Computed values

Crystal; Space group; System; Method; r2SCAN molecular adsorption energy of H2 [eV]
dihafnium nitride (110); P42/mnm; -; r2SCAN; -0.34
tetragonal barium yttrium tantalate (110); -; -; r2SCAN; -0.14
Li2Gd2Sb2Se9; Pbam; (100) surface; r2SCAN; -0.14
C14 zirconium dialuminide (10-10); -; -; r2SCAN; -0.38
TaFe2B2; P4/mbm; (111) surface; r2SCAN; -0.62
C3 Nb1 Ti2 (010); Pnma; -; r2SCAN; -0.14
Co1 Ge1 Nb4 (100); P4/mcc; -; r2SCAN; -0.56
Gd3MgO; Pm-3m; (100) surface; r2SCAN; -0.20
perovskite CdVO3 (010); Pnma; -; r2SCAN; -0.10
Sc6Se5S; C2/m; (10-1) surface; r2SCAN; -0.15
SrIn2O4; Pnma; (001) surface; r2SCAN; -0.17
B2 RhGa; Pm-3m; (110) surface; r2SCAN; -0.45
Al7 Hf6 (0001); R-3m; -; r2SCAN; -0.41
Al2 Ca3 Si2 (001); Immm; -; r2SCAN; -0.07
Ge5 Ti6 (010); Ibam; -; r2SCAN; -0.39
Cu2BeGeTe4; I-42m; (102) surface; r2SCAN; -0.06
O1 Se1 Sr1 Zn1 (10-10); P63mc; -; r2SCAN; -0.07
Mg1 S3 Zn2 (100); Cmc21; -; r2SCAN; -0.06
Ge1 Y2 (10-10); P-62m; -; r2SCAN; -0.20
Co2 Sc1 Zr3 (001); Cmme; -; r2SCAN; -0.28
Mg2 Pd5 Sb1 (201); Pbam; -; r2SCAN; -0.25
Mn5 Sn3 (0001); P63/mcm; -; r2SCAN; -0.09
Pr2ZnBi4; P-4m2; (112) surface; r2SCAN; -0.17
As1 Sc3 Te2 (01-12); R-3m; -; r2SCAN; -0.19